Computed values

Mg2Cu3Be (P4332), (111) surface
functional: DFT (r2SCAN)
surface energy: 1.56 J/m2

(110) Ag₃Ba₂NaTe₉Y₃ surface (No. 63)
functional: DFT (r2SCAN)
surface energy: 0.37 J/m2

(101) Be₄Co₂Ni₃Si₂ surface (No. 71)
functional: DFT (r2SCAN)
surface energy: 2.30 J/m2

(110) NbS₄Tl₃ surface (No. 62)
functional: r²SCAN+rVV10
surface energy: 0.31 J/m2

LaRuPtSi2 (P4/nmm), (104) surface
functional: DFT (r2SCAN)
surface energy: 1.60 J/m2

(100) Cu₂O₁₁Ta₄ surface (No. 15)
functional: r²SCAN+U
remark: perhaps lowered by a distortion
surface energy: 1.16 J/m2

(110) Al₄GaN₅ surface (No. 36)
functional: DFT (r2SCAN)
surface energy: 2.36 J/m2

Ta2BC (Cmcm), (010) surface
functional: DFT (r2SCAN)
surface energy: 2.01 J/m2

(0001) NbP₄Si₂ surface (No. 194)
functional: DFT (r2SCAN)
surface energy: 0.04 J/m2

(051) CuO₃Zn₂ surface (No. 44)
functional: DFT (r2SCAN)
remark: may be polar
surface energy: 1.18 J/m2

(103) BiScTh surface (No. 139)
functional: r²SCAN+rVV10
surface energy: 1.24 J/m2

(110) As₁₆EuGa₁₄Si surface (No. 121)
functional: DFT (r2SCAN)
surface energy: 0.61 J/m2

(101̄3) Al₆ScZr₇ surface (No. 187)
functional: DFT (r2SCAN)
surface energy: 1.96 J/m2

β′-MoO3 (P21/c), (10-1) surface
functional: DFT (r2SCAN)
remark: perhaps lowered by a distortion
surface energy: 0.50 J/m2

(101) D8m pentamolybdenum trisilicide surface
functional: DFT (r2SCAN)
surface energy: 2.44 J/m2

(100) Bi₂Na₆O surface (No. 12)
functional: r²SCAN+rVV10
surface energy: 0.32 J/m2

(001) Ac₂N₆ThV₂ surface (No. 139)
functional: DFT (r2SCAN)
surface energy: 0.75 J/m2

Be2BPN4 (I-4), (100) surface
functional: DFT (r2SCAN)
surface energy: 4.07 J/m2

YNiGa (Pnma), (201) surface, no spin
functional: DFT (r2SCAN)
surface energy: 1.38 J/m2

(103) Ba₂In₂Pd₃PtTl₂ surface (No. 115)
functional: DFT (r2SCAN)
surface energy: 0.73 J/m2

CaPoO3 (R3c), (01-15) surface
functional: DFT (r2SCAN)
surface energy: 0.79 J/m2

(201̄) Cl₂₄Li₆Pb₈Tl surface (No. 5)
functional: DFT (r2SCAN)
remark: perhaps lowered by a distortion
surface energy: 0.16 J/m2

(120) thorium germanate surface (No. 14)
functional: DFT (r2SCAN)
surface energy: 0.91 J/m2

(101) PtSi₄W surface (No. 64)
functional: DFT (r2SCAN)
surface energy: 1.14 J/m2

(310) AlCrO₅Sr₂ surface (No. 46)
functional: DFT (r2SCAN)
remark: may be polar
surface energy: 1.51 J/m2

(100) As₂₄BeMg₁₁Si₁₁Sn surface (No. 1)
functional: DFT (r2SCAN)
surface energy: 0.82 J/m2

(101̄) N₃V₃₂ surface (No. 10)
functional: DFT (r2SCAN)
surface energy: 2.83 J/m2

(210) spinel CuIn₅S₈ surface
functional: DFT (r2SCAN)
surface energy: 0.46 J/m2

(211) Ga₁₂La₄Pd surface (No. 229)
functional: DFT (r2SCAN)
surface energy: 0.92 J/m2

Dy2O3 (R-3c), (11-20) surface
functional: DFT (r2SCAN)
surface energy: 1.56 J/m2

(210) Mn₂O₆Sn surface (No. 60)
functional: DFT (r2SCAN)
surface energy: 1.41 J/m2

(101) Ni₂UZn₃ surface (No. 44)
functional: DFT (r2SCAN)
surface energy: 1.34 J/m2